According to r²SCAN, W at the (10-13)[1-210] symmetric tilt grain boundary in hcp Ru (substituting on the most open Ru site, one solute atom per 0.67 nm²) (remark: this method missed its lab check) has an E<sub>seg</sub> relative to a substitutional site in bulk Ru (negative if bound) of -0.28 eV.

At the rev-vdW-DF2 with HSE06 band edges level, the Fe<sub>Mo</sub> defect in 2H-molybdenum(IV) sulfide (with the pure elements as reservoirs) (remark: not checked against measurements) shows an E<sub>form</sub> (E<sub>F</sub> at midgap) of 3.06 eV and a most stable charge state with the Fermi level at midgap of 0.00 e.

According to r²SCAN, a Zn atom (bonded to 4 O; 3.32 Å from the defect) at an O vacancy holding one H (charge +1; as H on metal; the missing O was bonded to 2 In and 2 Zn; nearest metals Zn at 1.8 Å, Zn at 1.9 Å, In at 2.2 Å, In at 2.6 Å and Ga at 3.4 Å) in amorphous In-Ga-Zn oxide (In:Ga:Zn = 2:1:2) (remark: not checked against measurements; a learned potential made the glass; without the cell's charged background, about 0.2 eV higher per unit of positive charge; with the core hole its sign may differ) has a Zn 1s binding energy shift in the initial-state approximation, relative to the Zn mean in the pristine film of 0.12 eV and an initial-state ΔBE(Zn 1s) vs. the same atom without the defect of -0.02 eV.

At the r2SCAN+rVV10 level, a bilayer of WSSe (S-W-Se from the bottom) sliding from AbA BaB to AbA CbC stacking (sites lettered from the bottom, anions in capitals) (remark: not checked against measurements) shows a magnitude of the electrostatic potential step across a lone WSSe layer on this lattice of 0.716 V, a change in the electrostatic potential step (top vacuum minus bottom vacuum) of -13.5 mV, a switchable 2D polarisation (half the magnitude of the change in vertical dipole per unit area) of 0.060 pC/m, an interlayer E<sub>b</sub> (AbA BaB) of 22.05 meV/Å^2, an E<sub>barrier</sub> for sliding from AbA BaB of 23.94 meV per unit cell and an E<sub>barrier</sub>/area for interlayer sliding from AbA BaB of 2.638 meV/Å^2.

According to r²SCAN, a free-standing 1.99 nm diameter [110] nanowire of Cu (Fm-3m) (69 atoms per repeat, 300 K, current along the wire) (remark: not checked against measurements; the k-mesh may miscount a channel) has a ballistic conductance of 45.0 G₀, a G<sub>ballistic</sub>/A of 1.12 ×10¹⁵ S/m², a ratio of ballistic conductance per cross-sectional area to that of the bulk of 0.951 and a relative conductivity σ/σ<sub>bulk</sub> (constant-τ approximation, same τ for both) of 0.792.

At the detailed balance with unit sticking on optB88-vdW//rev-vdW-DF2 level, AlH<sub>2</sub>(CH<sub>3</sub>)/RuAl(100) (Al-terminated) (remark: the same calculation in rev-vdW-DF2 missed its lab check on binding energies) shows a log10 of the rate constant for desorption in s⁻¹ at 200 °C of -6.7, a log10 of the rate constant for desorption in s⁻¹ at 300 °C of -2.4 and a log10 of the rate constant for desorption in s⁻¹ at 400 °C of 0.5.

At the rev-vdW-DF2 level, splitting of Al(CH<sub>3</sub>)BrCl* into AlBrCl* + CH<sub>3</sub>* on the mixed aluminum/scandium-terminated Al<sub>3</sub>Sc(111) surface (remark: this method puts whole depositions too far uphill) shows a reaction energy for separately adsorbed reactants and products of 0.34 eV.

At the dielectric-dependent range-separated hybrid r2SCAN level, substitutional P on the S site in freestanding 2H-WS<sub>2</sub> monolayer (remark: such values missed their lab check) shows an E(0/-1) - E<sub>VBM</sub> of 0.98 eV, an E<sub>CBM</sub> - E(0/-1) of 1.95 eV and a (0/-1) transition level referenced to vacuum of -5.45 eV.

At the r²SCAN level, an O atom (neighbours Ga at 1.86 Å (which has 4 O), Ga at 1.90 Å (4 O), Ga at 2.08 Å (5 O); 1.71 Å from the defect) at an O vacancy (charge +1; the missing O was bonded to 2 Ga and 1 Zn; nearest metals Ga at 1.7 Å, Ga at 2.5 Å, Zn at 2.8 Å, Ga at 3.4 Å and Ga at 3.6 Å) in amorphous Ga-Zn oxide (Ga:Zn = 5:1) (remark: a learned potential made the glass; it may ionize in a larger cell; this form is never the stable one in HSE06) shows an atomic s spin population ρ<sub>s</sub> in the PAW sphere of 0.014 electrons and an on-site p spin magnetisation within the PAW radius of 0.041 electrons.

According to transition-state theory on rev-vdW-DF2//r2SCAN+rVV10, the etch step (*Si)SiF3 → *SiF + SiF2(g) (SiF2 leaving) on Si(111), with one H on each top Si atom (1.15 nm² cell) (remark: r2SCAN+rVV10 missed its lab check on barriers; the products lie above the transition state) has a lg(k/s⁻¹) for passage over the barrier at 25 °C of -20.0, a lg(k/s⁻¹) for passage over the barrier at 250 °C of -5.7 and a lg(k/s⁻¹) for passage over the barrier at 600 °C of 1.9.

At the r²SCAN level, an O atom (bonded to 3 Mo at 2.00 to 2.10 Å; 1.2 Å outside the electrode's outer plane) in a stack of Mo(110)/a-SiO<sub>2</sub>/Mo(110) MIM structure with 1.8 added oxygen atoms per nm² (remark: one small model of the interface; the stack has a lower, rebuilt form) shows a net atomic charge of O from Bader analysis of the ground state of -1.12 e.

At the rev-vdW-DF2 level, F substituting for one Co atom at a depth of 3.8 Å in Si-terminated CoSi<sub>2</sub>(111) (F relaxes off the site) shows a Δz of F from the topmost clean-surface atoms (positive outward) of -3.51 angstrom, a deviation of the fluorine atom from the regular lattice position of 1.07 angstrom, a d<sub>min</sub>(F–Si) of 1.81 angstrom, a F Bader charge of -0.98 e and a largest atomic displacement in the host lattice of 0.48 angstrom.

According to RPBE on r2SCAN geometries, the I2-type BSF on (0001) in Ti (titanium) (No. 194) (under 2% tensile biaxial strain in the plane) (remark: not checked against measurements) has a planar fault energy of 314 mJ/m².

At the PBE0-D3(BJ) level, gaseous ZrBr (remark: spin-orbit coupling is treated only roughly; a ground state's spin is unsure) shows a central-atom-to-ligand Zr-Br distance of 2.498 angstrom, an intrinsic atomic orbital charge on the central Zr of 0.40 e and a net Bader charge on the Zr center of 0.66 e.

According to r2SCAN+rVV10, monoclinic (P21/c) Hf0.5Zr0.5O2 with Sn on 6.25% of the cation sites (clamped to the polar phase's (111) plane at 0% biaxial strain, in its own lowest orientation, one quasi-random Hf15Zr15Sn2O64 cell) (remark: the monoclinic phase is strongly distorted) has a crystal volume per cation-sublattice site of 35.26 Å³ and an average biaxial film stress σ<sub>f</sub> (compressive negative) of 2.5 GPa.

At the harmonic transition-state theory on r2SCAN+rVV10//rev-vdW-DF2 level, the reaction Ti(NH2)CpCl2* + H* → Ti(NH2)CpCl* + HCl* on N/Ti-terminated TiN(100) (remark: the same calculation in rev-vdW-DF2 missed its lab check on barriers; only an estimate, as no saddle converged; a reactant or product has no intact minimum) shows a log10 of the forward rate constant in site⁻¹ s⁻¹ at 200 °C and unit coverages of -14.8, a log10 of the forward rate constant in site⁻¹ s⁻¹ at 300 °C and unit coverages of -9.6 and a log10 of the forward rate constant in site⁻¹ s⁻¹ at 400 °C and unit coverages of -6.0.

According to TASK, β-brass (CuZn) (remark: not checked against measurements) has a ballistic conductance per unit area across the (001) plane of 1.04 ×10¹⁵ S/m², a ballistic conductance per unit area across the (110) plane of 1.03 ×10¹⁵ S/m², a ballistic conductance per unit area across the (111) plane of 1.09 ×10¹⁵ S/m² and a direction-averaged specific Sharvin conductance of 1.05 ×10¹⁵ S/m².

At the r²SCAN level, an added Ru atom in a-Nb<sub>2</sub>O<sub>5</sub> (charge +3, mean over cells' lowest sites) (remark: a learned potential made the glass) shows a Bader charge on the Ru atom of 1.60 e and a total magnetization of 1 Bohr magnetons.

At the HSE06 on r2SCAN geometries level, an O atom (bonded to 1 In and 2 Ga at 1.91 to 2.16 Å) in amorphous ternary oxide containing indium and gallium in a mole ratio of 2 to 1 (defect-free, quenched sample 2) (remark: such values missed their lab check; a learned potential made the glass) shows a nuclear quadrupole coupling constant C_Q of ¹⁷O of 4.07 MHz.

At the r²SCAN level, Pd on Si's site in beta-Si3N4 (P63/m) (net spin 2 μB at charge -2 and 1 μB at charge -3) (remark: other motions may carry the capture; one vibration describes it poorly; such barriers missed their lab check, and real ones can be far lower) shows an E<sub>b</sub> (Marcus), electron capture, q = -2 of 0.03 eV.

According to B2GP-PLYP-D3(BJ)//ωB97X-D3(BJ), e + SiFBr → F + SiBr+ + 2e (dissociative ionization, gas phase) (remark: not checked against measurements) has a reaction threshold energy from thermochemistry at 0 K of 13.43 eV.

According to rev-vdW-DF2, the reaction AlCpI2* → AlI2* + (Cp)* on Al-terminated θ-CuAl2(001) (remark: this method missed its lab check; an adsorbate has partly split) has an E<sub>a</sub> from the adsorbed reactant of 0.47 eV.

According to optB88-vdW//rev-vdW-DF2, adsorbed Br atom on Br-precovered Mo(110), precoverage 6.2 × 10¹⁴ cm⁻² (1.12 nm² cell) (remark: the same calculation in rev-vdW-DF2 missed its lab check on clean surfaces) has an adsorption energy E<sub>ads</sub> (negative = bound) of -3.71 eV and an adsorption energy penalty vs. the clean surface (positive = weaker binding) of 0.31 eV.

At the LAK on r2SCAN geometries level, a Zn atom (bonded to 4 O; 3.77 Å from the defect) at an O vacancy (charge +2; the missing O was bonded to 1 In and 3 Zn; nearest metals Zn at 1.7 Å, In at 2.0 Å, Zn at 2.6 Å, Zn at 3.1 Å and Zn at 3.2 Å) in amorphous ternary oxide containing indium and zinc in a mole ratio of 1 to 3 (remark: such values missed their lab check; a learned potential made the glass) shows a ⁶⁷Zn quadrupole coupling C_Q (eQV_zz/h) of 20.4 MHz.

According to r2SCAN+rVV10, GaN in the flat-layer P6_3/mmc-type hexagonal structure (planarity imposed), 8.33% of cation sites occupied by Nd (stress-free, one quasi-random Ga44Nd4N48 cell) has an effective coordination number of Ga of 3.6, an average length of bonds to Ga of 1.951 angstrom, an effective coordination number of Nd of 4.5, an average length of bonds to Nd of 2.299 angstrom, an effective coordination number of N of 3.4 and an average length of bonds to N of 1.955 angstrom.

According to LAK on r2SCAN geometries, an H atom (of a hydroxyl; nearest O at 0.974 and 2.20 Å; its O has Ga at 2.01 Å (which has 5 O), Ga at 2.07 Å (5 O)) at interstitial H (charge +1; as a hydroxyl; nearest metals Ga at 2.5 Å, Ga at 2.6 Å, Ga at 2.6 Å, Ga at 3.2 Å and Ga at 3.3 Å) in amorphous Ga2O3 (remark: such values missed their lab check, which had only other elements; a learned potential made the glass) has a C_Q(²H) of 0.275 MHz and a quadrupole asymmetry parameter η of 0.02.

According to r²SCAN, oxygen vacancy in TiN(001)/a-ZrO<sub>2</sub>/TiN(001) stack with 5.2 extra O atoms per nm² (6.0 Å from the electrode's outer plane at interface 1, in the amorphous ZrO2, at a site bonded to 3 Zr, 8.6×10¹³ per cm²) (remark: one site in one model; the defect moves or rebonds away from this site; includes another atom's leaving its site; includes a wider rearrangement of the stack; a lone defect's would differ; not checked against measurements) has a defect formation energy, E<sub>F</sub> set by the metal electrode, μ from the total energy of the O<sub>2</sub> molecule of 3.99 eV, an energy to scavenge this O into the electrode by exchange with an inner N, which moves towards or into the interface (ΔE < 0 favourable) of 3.79 eV, an energy change on transferring O from this site to a pre-existing N vacancy in the gate metal (negative if favorable) of -0.75 eV and a reaction energy for moving this site's oxygen atom to the nearer interface (negative = exothermic) of 2.84 eV.

According to LAK on r2SCAN geometries, an O atom (bonded to 3 In and 1 Ga; 2.64 Å from the defect) at interstitial H (charge -1; as a hydroxyl; nearest metals Ga at 2.3 Å, In at 2.5 Å, In at 2.7 Å, In at 2.7 Å and In at 2.9 Å) in amorphous ternary oxide containing indium and gallium in a mole ratio of 1 to 1 (remark: such values missed their lab check; a learned potential made the glass; metals trap two of the electrons, and in HSE06 such forms are almost never as stable as charge +1) has a nuclear quadrupole coupling constant C_Q of ¹⁷O of -2.77 MHz.

According to r2SCAN+rVV10, the reaction HBr(g) → HBr(surface, split or whole) on pristine MgO(100) after adsorption of 0.7 HBr/nm² (1.41 nm² cell) (remark: not checked against measurements) has an average ΔE of reaction over the coverage range from zero to the present coverage of -1.50 eV.

According to RPBE, a single Mo adatom on fcc Co(111) (remark: the same calculation in r2SCAN+rVV10 missed its lab check on barriers) has a surface migration energy by the hopping mechanism, easiest direction of 0.343 eV.

According to RPBE//rev-vdW-DF2, CF<sub>3</sub>CO on I/Rh(111) at an I precoverage of 4.0 atoms/nm² (1.01 nm² cell) (remark: the same calculation in rev-vdW-DF2 missed its lab check on clean surfaces) has an energy of formation from H<sub>2</sub>O(g), CH<sub>4</sub>(g), HF(g) and H<sub>2</sub>(g) of 5.38 eV and an adsorption energy penalty vs. the clean surface (positive = weaker binding) of 0.28 eV.

At the r2SCAN+rVV10 level, the reaction P-O + NH3 → P-NH2 + H-O of one molecule with one P-O bond in BPSG dielectric containing three boron and two phosphorus atoms per 14 silicon atoms (represented by Si<sub>28</sub>B<sub>6</sub>P<sub>4</sub>O<sub>75</sub>) (at one 1.57 Å bond picked as typical, with the attacked P bonded to 4 O, and the leaving O to 1 P and 1 Si at an angle of 138° to the bond) (remark: barely checked against measurements; the glass is a bond-switching model; other bonds change too; probably about 0.2 eV too low, to judge by coupled cluster on molecules; the highest of 2 saddles; the H passes by way of another atom; includes the molecule's move from another atom, where it may react more easily; a higher saddle may lie on the way) shows a reaction barrier measured from the molecule's most stable state beside the bond of 1.87 eV.